{"formula": "bismuth antimonate (BiSbO4)", "sg": "#88", "xc": "AM05", "directionally averaged hole effective mass (harmonic mean) [mₑ]": 1.381}
{"formula": "Fr2MoAgCl6", "sg": "#225", "xc": "HSE", "lowest optical phonon frequency at Γ (imaginary shown as negative) [cm-1]": 39.06}
{"formula": "SrAu2Si2", "sg": "I4/mmm", "case": "on the lattice of SrCu2Si2", "xc": "GGA-PBEsol", "intrinsic resistivity at 300 K [μΩ-cm]": 8.1}
{"formula": "FeNi4Ge3", "sg": "P4/mmm", "xc": "HSEsol", "remark": "doubtful", "cell volume per atom [Å3/atom]": 12.0}
{"formula": "Sc2Zr3N4", "sg": "#164", "xc": "HSE", "remark": "doubtful", "density of electronic states g(E) within roughly 0.2 eV on either side of the Fermi level [states/eV per atom]": 0.283}
{"formula": "TaSeS", "sg": "#10", "case": "same cell size and shape as PtSeS", "xc": "r²SCAN", "density of electronic states g(E) within roughly 0.4 eV on either side of the Fermi level [states/eV per atom]": 0.602}
{"formula": "PbMnF6", "sg": "R-3", "case": "on the lattice of PbReF6", "xc": "PBEsol+DMFT", "highest long-lived on-site d-electron moment in the paramagnetic (PM) phase [Bohr magnetons]": 3.005, "largest instantaneous d-shell moment m_inst [Bohr magnetons]": 3.158}
{"formula": "VZr2Se3S3", "sg": "#1", "xc": "r2SCAN+D3(BJ)", "cell volume per atom [Å3/atom]": 22.6}
{"formula": "RuCuAl2", "sg": "#160", "xc": "r²SCAN", "intrinsic resistivity at 300 K [μΩ-cm]": 23.3}
{"formula": "SrMgRh2Ge2", "sg": "#164", "xc": "GGA-PBEsol", "density of electronic states g(E) within roughly 0.2 eV on either side of the Fermi level [states/eV per atom]": 0.541, "Hill-averaged shear modulus GH [GPa]": 47.21, "Hill Young's modulus EH [GPa]": 118.8, "single-crystal elastic constant C11 [GPa]": 185.8, "single-crystal elastic constant C12 [GPa]": 67.66, "single-crystal elastic constant C13 [GPa]": 36.16}
{"formula": "Ta5Ru", "sg": "#12", "xc": "r2SCAN+rVV10", "density of electronic states g(E) within roughly 0.2 eV on either side of the Fermi level [states/eV per atom]": 0.661}
{"formula": "HfCr2N", "sg": "#129", "case": "same cell size and shape as HfV2N", "xc": "HSE", "remark": "without LO-TO splitting", "highest phonon wavenumber at q = 0 (without LO–TO splitting) [cm-1]": 555}
{"formula": "Cu2Ag", "sg": "#129", "case": "same cell size and shape as Cu2Sn", "xc": "GGA-PBEsol", "ρλ figure of merit for c-axis transport [10⁻¹⁶ Ω m²]": 8.928}
{"formula": "Rb2K2CdBi2", "sg": "#166", "xc": "GGA-PBEsol", "lowest optical phonon frequency at Γ (imaginary shown as negative) [cm-1]": 15.92}
{"formula": "NbPt", "sg": "Pmma", "xc": "GGA-PBEsol", "electron-phonon coupling constant λ": 0.411, "electron MFP at 300 K [nm]": 6.508}
{"formula": "Sr2MgAs2", "sg": "#36", "xc": "r²SCAN", "⟨ε∞⟩": 7.421, "long-wavelength refractive index n∞ averaged over polarisation directions": 2.724}
{"formula": "Mg3ZnO4", "sg": "#215", "case": "under an applied pressure of 16 GPa", "xc": "GGA-PBEsol", "cell volume per atom [Å3/atom]": 10.7}
{"formula": "Rb2AsCl5", "sg": "#107", "xc": "HSE", "computed minimum direct band gap [eV]": 4.362}
{"formula": "Lu4NO3", "sg": "#221", "case": "same cell size and shape as Sc4NO3", "xc": "TPSS", "density of electronic states g(E) within roughly 0.2 eV on either side of the Fermi level [states/eV per atom]": 0.229}
{"formula": "Sr2Ca2Cd2P2BiSb", "sg": "#8", "xc": "AM05", "computed energy band gap [eV]": 0.34}
{"formula": "WRu2Si", "sg": "P4/mmm", "xc": "PET-MAD-S 1.6 (machine-learned potential)", "Hill-averaged shear modulus GH [GPa]": 120.4, "Hill Young's modulus EH [GPa]": 312.1, "single-crystal elastic constant C11 [GPa]": 431.7, "single-crystal elastic constant C12 [GPa]": 134.9, "single-crystal elastic constant C13 [GPa]": 186.4, "single-crystal elastic constant C33 [GPa]": 416.5}
{"formula": "WPt2", "sg": "#139", "xc": "MACE-MPA-0 (machine-learned potential)", "formation energy from the elements [eV atom⁻¹]": -0.21}
{"formula": "Mg5Zn", "sg": "#187", "xc": "DFT-LDA", "density of electronic states g(E) within roughly 0.2 eV on either side of the Fermi level [states/eV per atom]": 0.406}
{"formula": "diindium selenide (In2Se)", "sg": "#164", "case": "same cell size and shape as In2Te", "xc": "r2SCAN+D3(BJ)", "computed energy band gap [eV]": 0.00}
{"formula": "Mg2Y3Al", "sg": "P-3m1", "xc": "r²SCAN", "ρλ figure of merit for c-axis transport [10⁻¹⁶ Ω m²]": 18.36}
{"formula": "TiPtTe4", "sg": "P-3m1", "xc": "r2SCAN+D3(BJ)-ATM", "formation energy from the elements [eV atom⁻¹]": -0.62}
{"formula": "Ga3AlPAs3", "sg": "R3m", "case": "+2.4% biaxial strain in the (11-20) plane", "xc": "GGA-PBEsol", "computed energy band gap [eV]": 0.49}
{"formula": "LiFeO2", "sg": "C2/m", "xc": "r²SCAN", "computed energy band gap [eV]": 0.72}
{"formula": "K2TeBr4I2", "sg": "#87", "case": "-3% isotropic strain within the (001) plane", "xc": "r²SCAN", "a-axis length [Å]": 7.408, "lattice parameter c [Å]": 11.82, "mass per unit volume [g cm⁻³]": 3.991, "average nearest-neighbour interatomic distance [Å]": 2.950, "shortest center-to-vertex distance in the Br coordination polyhedron [Å]": 2.715, "first-shell Br bond distance (max.) [Å]": 2.715}
{"formula": "Zr3Nb2TiN6", "sg": "#156", "xc": "r2SCAN+SOC", "density of electronic states g(E) within roughly 0.4 eV on either side of the Fermi level [states/eV per atom]": 0.313}
{"formula": "Mg4ZnS4Se", "sg": "#160", "xc": "r²SCAN", "electron effective mass m* [mₑ]": 0.22}
{"formula": "ZrCu2Sn", "sg": "#194", "xc": "r²SCAN", "formation energy from the elements [eV atom⁻¹]": -0.31}